{"compound": "Pb2Cu3B4O11", "space_group": "P2/c", "method": "r2SCAN+U", "size of the spin moment per copper atom with spin-orbit interaction included [Bohr magnetons]": 0.70, "net spin moment with SOC [μB per formula unit]": 1.00}
{"compound": "Ba5SnBi2", "space_group": "Pnma", "method": "r2SCAN+rVV10", "Bi 6s PDOS per atom integrated over occupied states": 1.9, "Bi 6s-band center vs. VBM (occupied states) [eV]": -9.55, "Bi 6p PDOS per atom integrated over occupied states": 4.9, "Bi 6p-band center vs. VBM (occupied states) [eV]": -1.07}
{"compound": "ZnFe2AsO4", "space_group": "C2/c", "method": "r2SCAN+U", "largest spin magnetic moment in an atom-centered sphere [Bohr magnetons]": 3.42, "avg. spin splitting (VBM − 1 eV to VBM) [eV]": 0.042, "average spin splitting in the lowest 1 eV of unoccupied states [eV]": 0.045, "energy difference E_non-AM − E_AM between the most stable non-altermagnetic and altermagnetic orders [meV per magnetic atom]": -1.3}
{"compound": "Pd4InSn12", "space_group": "Im-3", "method": "r2SCAN", "optical reflectivity R at 450 nm [%]": 70, "optical reflectivity R at 550 nm [%]": 71, "optical reflectivity R at 633 nm [%]": 71, "optical reflectivity R at 650 nm [%]": 71}
{"compound": "C7H7NO2S", "space_group": "P2_1/c", "method": "r2SCAN+rVV10", "density-of-states mass of conduction electrons [m_0]": 22, "electron effective density of states (Nc) at room temperature [cm⁻³]": 2.6e+21, "energy difference between the first and second conduction bands [eV]": 0.00, "hole effective mass m_p* [m_0]": 14, "m_h* (DOS) [m_0]": 11, "effective valence band density of states (300 K) [cm⁻³]": 9.3e+20}
{"compound": "fluorite-type CuAl2", "space_group": "Fm-3m", "method": "r2SCAN", "orbital-resolved DOS at E_F for Cu 3d (eV⁻¹ per Cu atom)": 0.049, "orbital-resolved DOS at E_F for Al 3p (eV⁻¹ per Al atom)": 0.30}
{"compound": "AgTaSe3", "space_group": "Cmcm", "method": "r2SCAN", "Ag 4d PDOS per atom integrated over occupied states": 9.8, "band center ε_4d − E_F of occupied Ag states [eV]": -3.98, "Ta 5d PDOS per atom integrated over occupied states": 3.7, "Se 4p PDOS per atom integrated over occupied states": 4.5, "band center ε_4p − E_F of occupied Se states [eV]": -3.62}
{"compound": "Sr2AgIn5", "space_group": "Cmcm", "method": "r2SCAN", "Re(ε) at 633 nm": -5.8, "imaginary relative permittivity (2nk) at 633 nm": 25}
{"compound": "Ti6ZnBi2", "space_group": "P-62m", "method": "r2SCAN", "Weiss constant θ [K]": -4.6}
{"compound": "Cs3Cu2HgF9", "space_group": "P-3m1", "method": "r2SCAN", "DOS at E_F with SOC [per eV per atom]": 0.14}
{"compound": "In2Rh2O7", "space_group": "Fd-3m", "method": "r2SCAN", "In-site V_zz [×10²¹ V/m²]": -10.6, "(V_xx − V_yy)/V_zz at the In site": 0.00, "absolute value of eQV_zz/h at the indium nucleus [MHz]": 198, "max. NQR freq. (In) [MHz]": 33.1, "Rh-site V_zz [×10²¹ V/m²]": -6.89, "(V_xx − V_yy)/V_zz at the Rh site": 0.00}
{"compound": "Cu2PSe4", "space_group": "I-42m", "method": "r2SCAN", "CIELAB lightness L*": 55, "CIE 1976 a* coordinate": 6, "CIELAB b*": -1, "C* value in CIELAB color space": 6}
{"compound": "LaAuZnAl2", "space_group": "I-4m2", "method": "r2SCAN", "orbital-resolved DOS at E_F for La 5d (eV⁻¹ per La atom)": 0.68, "orbital-resolved DOS at E_F for La 4f (eV⁻¹ per La atom)": 0.076, "orbital-resolved DOS at E_F for Au 5d (eV⁻¹ per Au atom)": 0.081, "orbital-resolved DOS at E_F for Zn 3d (eV⁻¹ per Zn atom)": 0.011, "orbital-resolved DOS at E_F for Al 3p (eV⁻¹ per Al atom)": 0.32}
{"compound": "MnSbTe", "space_group": "P3m1", "method": "r2SCAN+rVV10", "volume [A^3/atom]": 25.1}
{"compound": "SnSbSe4", "space_group": "C2/m", "method": "r2SCAN+rVV10", "Sn-site V_zz [×10²¹ V/m²]": 0.25, "(V_xx − V_yy)/V_zz at the Sn site": 0.88, "Sb-site V_zz [×10²¹ V/m²]": 1.72, "(V_xx − V_yy)/V_zz at the Sb site": 0.32, "absolute value of eQV_zz/h at the antimony nucleus [MHz]": 22.6, "max. NQR freq. (Sb) [MHz]": 6.65}
{"compound": "Na2Co5Mo4O16Cl4", "space_group": "P-1", "method": "r2SCAN+U", "effective valence band density of states (300 K) [cm⁻³]": 7.7e+19, "separation of the two highest valence bands in the VBM spin channel [eV]": 0.14, "separation of the valence-band edges of the two spin channels [eV]": 0.28}
{"compound": "Sr2YAgS4", "space_group": "P2/m", "method": "r2SCAN", "mean Bader basin volume V_Bader of Ag [Å^3]": 20.3, "mean Bader basin volume V_Bader of Sr [Å^3]": 18.4, "mean Bader basin volume V_Bader of Y [Å^3]": 14.8, "mean Bader basin volume V_Bader of S [Å^3]": 30.8}
{"compound": "C19H16AuClN2", "space_group": "Cc", "method": "r2SCAN+rVV10", "Cl-site V_zz [×10²¹ V/m²]": 14.5, "(V_xx − V_yy)/V_zz at the Cl site": 0.03, "absolute value of eQV_zz/h at the chlorine nucleus [MHz]": 28.6, "max. NQR freq. (Cl) [MHz]": 14.3}
{"compound": "Sc4W2Sn3C3", "space_group": "C2/c", "method": "r2SCAN", "mean net atomic charge of Sc from Bader analysis [e]": 1.58, "mean net atomic charge of W from Bader analysis [e]": 0.90, "mean net atomic charge of Sn from Bader analysis [e]": -0.79, "mean net atomic charge of C from Bader analysis [e]": -1.91}
{"compound": "Y2ScZrO", "space_group": "P4/mmm", "method": "r2SCAN", "ħω_p [eV]": 2.35, "v_F,rms [×10⁵ m/s]": 2.67, "resistivity–mean free path product (ρλ) [×10⁻¹⁶ Ω m²]": 25.0, "ħω_p,min [eV]": 1.97, "ω_p,max [eV]": 2.52, "ρ_0λ along the best axis [×10⁻¹⁶ Ω m²]": 22.6}
{"compound": "Ba2YHfO6", "space_group": "Fm-3m", "method": "r2SCAN", "shear modulus of elasticity [GPa]": 68.6, "Young's modulus of elasticity [GPa]": 175, "Poisson coefficient": 0.27, "mass density [g/cm³]": 6.67, "B [GPa]": 128, "elastic anisotropy (universal index)": 0.51}
{"compound": "Y6Pt13Al4", "space_group": "Im-3m", "method": "r2SCAN", "shear modulus of elasticity [GPa]": 62.8, "Young's modulus of elasticity [GPa]": 166, "Poisson coefficient": 0.32, "mass density [g/cm³]": 12.4, "B [GPa]": 157, "elastic anisotropy (universal index)": 0.37}
{"compound": "La3CO2", "space_group": "P-3m1", "method": "r2SCAN", "mean Bader basin volume V_Bader of La [Å^3]": 21.2, "mean Bader basin volume V_Bader of C [Å^3]": 18.7, "mean Bader basin volume V_Bader of O [Å^3]": 14.9}
{"compound": "Tl2ZnCoF6", "space_group": "Fm-3m", "method": "r2SCAN+U", "mean Bader basin volume V_Bader of Tl [Å^3]": 24.0, "mean Bader basin volume V_Bader of Zn [Å^3]": 8.5, "mean Bader basin volume V_Bader of Co [Å^3]": 9.1, "mean Bader basin volume V_Bader of F [Å^3]": 12.5}
{"compound": "CaMnGe3", "space_group": "P6_3/mmc", "method": "r2SCAN", "Mn 3d PDOS per atom integrated over occupied states": 5.8, "band center ε_3d − E_F of occupied Mn states [eV]": -2.59, "Ge 4s PDOS per atom integrated over occupied states": 1.5, "band center ε_4s − E_F of occupied Ge states [eV]": -8.79, "Ge 4p PDOS per atom integrated over occupied states": 3.1, "band center ε_4p − E_F of occupied Ge states [eV]": -3.23}
{"compound": "ZnGaAl2", "space_group": "P4/mmm", "method": "r2SCAN", "ρ × λ (worst axis) [×10⁻¹⁶ Ω m²]": 6.22}
{"compound": "La5SnBi4", "space_group": "I4/m", "method": "r2SCAN+rVV10", "La 5d PDOS per atom integrated over occupied states": 2.0, "La 4f PDOS per atom integrated over occupied states": 0.1, "band center ε_4f − E_F of occupied La states [eV]": -0.88, "Sn 5s PDOS per atom integrated over occupied states": 1.4, "band center ε_5s − E_F of occupied Sn states [eV]": -6.29, "Sn 5p PDOS per atom integrated over occupied states": 3.0}
{"compound": "Cs5BaI8", "space_group": "I-4", "method": "r2SCAN+rVV10", "net spin moment with SOC [μB per formula unit]": 0.82}
{"compound": "Y3Te4", "space_group": "C2/m", "method": "r2SCAN+rVV10", "elastic stiffness C46 [GPa]": -6.4}
{"compound": "K3Na3CoBr8", "space_group": "R-3m", "method": "r2SCAN+U+rVV10", "formation enthalpy [eV atom⁻¹]": -1.62}
{"compound": "Na2YWO4(PO4)", "space_group": "Ibca", "method": "HSE06", "computed minimum vertical gap between the valence and conduction bands [eV]": 6.48, "computed electronic band gap E_g with SOC included [eV]": 6.45, "computed lowest direct energy gap with spin–orbit effects [eV]": 6.47}
{"compound": "Mn2RhS6", "space_group": "C2/m", "method": "r2SCAN+rVV10", "μ_0M [T]": 0.37, "electron spin polarisation at ε_F [%]": 37}